| Crystal | Case | Theory | Mean 2D Young's modulus [N/m] |
|---|---|---|---|
| tin sulfide (SnS<sub>2</sub>) | nanosheet | rev-vdW-DF2 | 66.44 |